compound & space group & system & functional & result \\
\hline
GaFe2 & P-3m1 & - & r2SCAN & DOS within ~0.4 eV of EF 0.338 states/eV per atom; spin polarization ratio near the Fermi energy -0.67 %; maximum site-projected spin moment 2.632 μB; element-resolved orbital moment for the most magnetic element 0.045 μB \\
Rb3Cs3TeSe5 & P31m & 1 + 1 superlattice & r2SCAN & average electron effective mass 0.42 m_e \\
Bi2Pt2Rb3CsSb2 & Cm & 2 + 2 superlattice & HSE06 & average distance from Bi to its 3 nearest neighbors 2.817 Å; average distance from Sb to its 3 nearest neighbors 2.704 Å \\
BeCd2SSe2 & Imm2 & - & HSE06 & atomic volume 23.4 A^3/atom \\
Na2GeO3 & Cmc21 & - & PBEsol+D3 & calculated E_gap 3.14 eV \\
MnVNbZr & P4/mmm & 1 + 1 superlattice & RPA@r²SCAN & formation energy from the elements 0.03 eV/atom \\
GaPd2Sr & Pmmn & - & PBEsol & formation energy from the elements -0.69 eV/atom \\
ScHBr2 & P63/mmc & - & r²SCAN+D3(BJ) & crystal density 4.431 g/cm³; mean nearest-neighbor separation 2.420 Å; unit-cell edge length a 3.588 Å; lattice parameter c 13.83 Å; average distance from Sc to its 3 nearest neighbors 2.072 Å \\